{"formula": "FePt2Zn", "sg": "I4/mmm, #139", "xc": "DFT (r2SCAN)", "σ_abs/V for a small spherical nanoparticle in water at λ = 400–700 nm [μm²/μm³]": 12, "σ_abs/V for a small spherical nanoparticle in water at λ = 700–1350 nm [μm²/μm³]": 5.4}
{"formula": "FePt2", "sg": "Cmcm", "xc": "DFT (r2SCAN)", "σ_abs/V for a small spherical nanoparticle in water at λ = 400–700 nm [μm²/μm³]": 12, "σ_abs/V for a small spherical nanoparticle in water at λ = 700–1350 nm [μm²/μm³]": 3.5}
{"formula": "La4Ni3Sb8", "sg": "I-42m, #121", "xc": "r2SCAN+rVV10", "σ_abs/V for a small spherical nanoparticle in water at λ = 400–700 nm [μm²/μm³]": 20, "σ_abs/V for a small spherical nanoparticle in water at λ = 700–1350 nm [μm²/μm³]": 6.2}
{"formula": "CaIrGaAl", "sg": "Cmc21, #36", "xc": "DFT (r2SCAN)", "σ_abs/V for a small spherical nanoparticle in water at λ = 400–700 nm [μm²/μm³]": 24, "σ_abs/V for a small spherical nanoparticle in water at λ = 700–1350 nm [μm²/μm³]": 6.0}
{"formula": "ThB12 (thorium dodecaboride)", "sg": "Fm-3m, #225", "xc": "DFT (r2SCAN)", "σ_abs/V for a small spherical nanoparticle in water at λ = 400–700 nm [μm²/μm³]": 15, "σ_abs/V for a small spherical nanoparticle in water at λ = 700–1350 nm [μm²/μm³]": 15}
{"formula": "TiVGeC", "sg": "P-3m1", "xc": "DFT (r2SCAN)", "σ_abs/V for a small spherical nanoparticle in water at λ = 400–700 nm [μm²/μm³]": 13, "σ_abs/V for a small spherical nanoparticle in water at λ = 700–1350 nm [μm²/μm³]": 5.6}
{"formula": "La3RhIn3Si2", "sg": "P-62m, #189", "xc": "DFT (r2SCAN)", "σ_abs/V for a small spherical nanoparticle in water at λ = 400–700 nm [μm²/μm³]": 11, "σ_abs/V for a small spherical nanoparticle in water at λ = 700–1350 nm [μm²/μm³]": 3.4}
{"formula": "Cu2Se3", "sg": "Fdd2", "xc": "DFT (r2SCAN)", "σ_abs/V for a small spherical nanoparticle in water at λ = 400–700 nm [μm²/μm³]": 15, "σ_abs/V for a small spherical nanoparticle in water at λ = 700–1350 nm [μm²/μm³]": 7.1}
{"formula": "Ti4NbPt5", "sg": "P4/mmm, #123", "xc": "DFT (r2SCAN)", "σ_abs/V for a small spherical nanoparticle in water at λ = 400–700 nm [μm²/μm³]": 14, "σ_abs/V for a small spherical nanoparticle in water at λ = 700–1350 nm [μm²/μm³]": 4.4}
{"formula": "Ru2MoSi", "sg": "P4/mmm", "xc": "DFT (r2SCAN)", "σ_abs/V for a small spherical nanoparticle in water at λ = 400–700 nm [μm²/μm³]": 8.6, "σ_abs/V for a small spherical nanoparticle in water at λ = 700–1350 nm [μm²/μm³]": 4.2}
{"formula": "Sc5NbRu6", "sg": "Immm, #71", "xc": "DFT (r2SCAN)", "σ_abs/V for a small spherical nanoparticle in water at λ = 400–700 nm [μm²/μm³]": 11, "σ_abs/V for a small spherical nanoparticle in water at λ = 700–1350 nm [μm²/μm³]": 8.3}
{"formula": "Sb3As", "sg": "R-3m, #166", "xc": "r2SCAN+rVV10", "σ_abs/V for a small spherical nanoparticle in water at λ = 400–700 nm [μm²/μm³]": 2.5, "σ_abs/V for a small spherical nanoparticle in water at λ = 700–1350 nm [μm²/μm³]": 0.66}
{"formula": "ErGa3", "sg": "Pm-3m, #221", "xc": "DFT (r2SCAN)", "σ_abs/V for a small spherical nanoparticle in water at λ = 400–700 nm [μm²/μm³]": 9.2, "σ_abs/V for a small spherical nanoparticle in water at λ = 700–1350 nm [μm²/μm³]": 3.7}
{"formula": "Ba2Au3Ga4Bi", "sg": "P-4m2, #115", "xc": "DFT (r2SCAN)", "σ_abs/V for a small spherical nanoparticle in water at λ = 400–700 nm [μm²/μm³]": 17, "σ_abs/V for a small spherical nanoparticle in water at λ = 700–1350 nm [μm²/μm³]": 5.0}
{"formula": "Cr2AlB6", "sg": "P6/mmm", "xc": "DFT (r2SCAN)", "σ_abs/V for a small spherical nanoparticle in water at λ = 400–700 nm [μm²/μm³]": 16, "σ_abs/V for a small spherical nanoparticle in water at λ = 700–1350 nm [μm²/μm³]": 5.0}
{"formula": "CaPdAl11", "sg": "C2/m", "xc": "DFT (r2SCAN)", "σ_abs/V for a small spherical nanoparticle in water at λ = 400–700 nm [μm²/μm³]": 6.7, "σ_abs/V for a small spherical nanoparticle in water at λ = 700–1350 nm [μm²/μm³]": 1.8}
{"formula": "Sc2CoPd", "sg": "P4/mmm", "xc": "DFT (r2SCAN)", "σ_abs/V for a small spherical nanoparticle in water at λ = 400–700 nm [μm²/μm³]": 18, "σ_abs/V for a small spherical nanoparticle in water at λ = 700–1350 nm [μm²/μm³]": 8.1}
{"formula": "Ti2Ir3In2", "sg": "R-3m, #166", "xc": "DFT (r2SCAN)", "σ_abs/V for a small spherical nanoparticle in water at λ = 400–700 nm [μm²/μm³]": 8.2, "σ_abs/V for a small spherical nanoparticle in water at λ = 700–1350 nm [μm²/μm³]": 4.6}
{"formula": "HfNi5P2", "sg": "Immm, #71", "xc": "DFT (r2SCAN)", "σ_abs/V for a small spherical nanoparticle in water at λ = 400–700 nm [μm²/μm³]": 18, "σ_abs/V for a small spherical nanoparticle in water at λ = 700–1350 nm [μm²/μm³]": 6.1}
{"formula": "Ta4W", "sg": "I4/m, #87", "xc": "DFT (r2SCAN)", "σ_abs/V for a small spherical nanoparticle in water at λ = 400–700 nm [μm²/μm³]": 15, "σ_abs/V for a small spherical nanoparticle in water at λ = 700–1350 nm [μm²/μm³]": 5.5}
{"formula": "Zr8N7", "sg": "C2/m, #12", "xc": "DFT (r2SCAN)", "σ_abs/V for a small spherical nanoparticle in water at λ = 400–700 nm [μm²/μm³]": 28, "σ_abs/V for a small spherical nanoparticle in water at λ = 700–1350 nm [μm²/μm³]": 3.2}
{"formula": "Ba2PdAgAl6", "sg": "R-3m", "xc": "DFT (r2SCAN)", "σ_abs/V for a small spherical nanoparticle in water at λ = 400–700 nm [μm²/μm³]": 14, "σ_abs/V for a small spherical nanoparticle in water at λ = 700–1350 nm [μm²/μm³]": 4.6}
{"formula": "BaSrAg2", "sg": "Amm2, #38", "xc": "DFT (r2SCAN)", "σ_abs/V for a small spherical nanoparticle in water at λ = 400–700 nm [μm²/μm³]": 42, "σ_abs/V for a small spherical nanoparticle in water at λ = 700–1350 nm [μm²/μm³]": 8.3}
{"formula": "TaCoB3", "sg": "Cmcm, #63", "xc": "DFT (r2SCAN)", "σ_abs/V for a small spherical nanoparticle in water at λ = 400–700 nm [μm²/μm³]": 13, "σ_abs/V for a small spherical nanoparticle in water at λ = 700–1350 nm [μm²/μm³]": 3.9}
{"formula": "BaAg2InGa", "sg": "Imm2, #44", "xc": "DFT (r2SCAN)", "σ_abs/V for a small spherical nanoparticle in water at λ = 400–700 nm [μm²/μm³]": 22, "σ_abs/V for a small spherical nanoparticle in water at λ = 700–1350 nm [μm²/μm³]": 4.7}
{"formula": "Co7Pd", "sg": "Fm-3m, #225", "xc": "DFT (r2SCAN)", "σ_abs/V for a small spherical nanoparticle in water at λ = 400–700 nm [μm²/μm³]": 14, "σ_abs/V for a small spherical nanoparticle in water at λ = 700–1350 nm [μm²/μm³]": 3.6}
{"formula": "Sc3IrPd2", "sg": "P4/mmm, #123", "xc": "DFT (r2SCAN)", "σ_abs/V for a small spherical nanoparticle in water at λ = 400–700 nm [μm²/μm³]": 26, "σ_abs/V for a small spherical nanoparticle in water at λ = 700–1350 nm [μm²/μm³]": 6.6}
{"formula": "InTi3S6", "sg": "P-3m1", "xc": "r2SCAN+rVV10", "σ_abs/V for a small spherical nanoparticle in water at λ = 400–700 nm [μm²/μm³]": 17, "σ_abs/V for a small spherical nanoparticle in water at λ = 700–1350 nm [μm²/μm³]": 6.0}
{"formula": "Sr2Zn4InGa3", "sg": "P-4m2, #115", "xc": "DFT (r2SCAN)", "σ_abs/V for a small spherical nanoparticle in water at λ = 400–700 nm [μm²/μm³]": 16, "σ_abs/V for a small spherical nanoparticle in water at λ = 700–1350 nm [μm²/μm³]": 6.5}
{"formula": "Ca3Zn8Al3", "sg": "Immm, #71", "xc": "DFT (r2SCAN)", "σ_abs/V for a small spherical nanoparticle in water at λ = 400–700 nm [μm²/μm³]": 13, "σ_abs/V for a small spherical nanoparticle in water at λ = 700–1350 nm [μm²/μm³]": 3.5}
{"formula": "MgAgIn14", "sg": "P4/mmm, #123", "xc": "DFT (r2SCAN)", "σ_abs/V for a small spherical nanoparticle in water at λ = 400–700 nm [μm²/μm³]": 3.6, "σ_abs/V for a small spherical nanoparticle in water at λ = 700–1350 nm [μm²/μm³]": 0.94}
{"formula": "ZrPd7Sb2", "sg": "I4/mmm, #139", "xc": "DFT (r2SCAN)", "σ_abs/V for a small spherical nanoparticle in water at λ = 400–700 nm [μm²/μm³]": 13, "σ_abs/V for a small spherical nanoparticle in water at λ = 700–1350 nm [μm²/μm³]": 4.2}